DFT results

compound  symmetry  system  method  remark  formation energy [eV]
InPd₁₄Zr  P4/mmm, no. 123  V_Pd⁰ (site 1 of 5), 32-atom supercell, referenced to the pure elements  MS-PBEl  doubtful: it includes the strain energy of another functional's geometry  1.57
Cd3ZnTe4  Pmc21  neutral Te vacancy (site 4 of 4), 32-atom cell, from the pure elements  r2SCAN  -  2.99